DFT results

compound, symmetry, method, remark, formation energy from the elements [eV/atom]
Sc₃Au₂AlZn₃, "Cm, No. 8", BLYP, doubtful: it includes the strain energy of another functional's geometry, -0.6
SrS3, P-421m, DFT (LDA), doubtful: it includes the strain energy of another functional's geometry, -1.2
Mg₂In₅Bi, "Pbam, No. 55", DFT-r2SCAN, -, 0.0
Rb3KNa2Li2Te4, Fmm2, WC, doubtful: it includes the strain energy of another functional's geometry, -1.0
RuInO₄, "P2/c, No. 13", DFT-r2SCAN, not the ground state, -1.4
Fe₂Co₅Ni₄Pd, "C2/m, No. 12", DFT-HSE06, doubtful: it includes the strain energy of another functional's geometry, -0.1
CrMoCN, "P3m1, No. 156", MACE-MPA-0 (machine-learned potential), -, -0.2
Sr₄Cu₄Bi₃Sb, "Imm2, No. 44", DFT-HSE06, -, -0.7
FrZnAs, P-6m2, DFT-HSE06, -, -0.5
Ag₃Br₄Cl, "Cm, No. 8", DFT-PBEsol, -, -0.4
Hg4ZnSe2Te3, R3m, DFT-r2SCAN, -, -0.3
Ca₄Cd₃Ag, "Im3̄m, No. 229", DFT-HSE06, -, -0.3
Sb₆S₃Se₂Te₄, "Cm, No. 8", DFT (LDA), doubtful: it includes the strain energy of another functional's geometry, -0.2
CrCo₇Rh, "Imm2, No. 44", MACE-MPA-0 (machine-learned potential), -, 0.1
Pd₁₂AlCd₃, "Im3̄m, No. 229", mBEEF, -, -0.4
Sn2Mo2S5Se3, Cm, PET-MAD-S 1.6+D3(BJ) (machine-learned potential), -, -0.5
WRu₂Zn, "Fm3̄m, No. 225", DFT-r2SCAN, -, -0.2
Pt₃AuZn₂, "P4/mmm, No. 123", DFT-r2SCAN, -, -0.4
Zr₃Ir₂PdAl₃, "P6̄2m, No. 189", r2SCAN+SOC, doubtful: it includes the strain energy of another functional's geometry, -1.0
Mg2In7, P-31m, DFT (LDA), doubtful: it includes the strain energy of another functional's geometry, 0.0
Ag₂ZnCl₄, "I4̄, No. 82", DFT-HSE06, -, -0.9
TaTi₃Mn₈Al₄, "Pm3̄m, No. 221", SevenNet-0 (machine-learned potential), -, -0.4
Cu2CdSiS2Te2, Fmm2, DFT-PBEsol, -, -0.3
ordered RuAl₁.₅Ga₀.₅, "C2, No. 5", WC, doubtful: it includes the strain energy of another functional's geometry, -0.6